- KAuO [I4/mmm]: r2SCAN volume 22 Å3/atom
- Ge₁₆K₁₀Na₈O [P1]: HSE06 calculated lowest direct bandgap 1.36 eV, volumetric mass density 2.71 g/cc, decomposition energy ΔEd (compound minus competing phases) 31 meV per atom
- FeNiPt [Imm2]: r2SCAN net magnetic moment μ 1.4 μ_B/atom
- Ir2ZnSi [Fm-3m]: r2SCAN shear elastic modulus 71 GPa, elastic modulus 195 GPa
- GaOsSc₂ [Fm-3m], (110) surface plane: r2SCAN electron work function 3.9 eV
- Co₂FeMn [Fm-3m], (331) surface plane: r2SCAN electron work function 4.3 eV
- Cs₂MgSiTe₄ [P2/c]: r2SCAN+rVV10 volumetric mass density 4.22 g/cc, cohesive energy 3.18 eV atom⁻¹
- GeIr₂SbTaZr [P-4m2]: r2SCAN volume 19 Å3/atom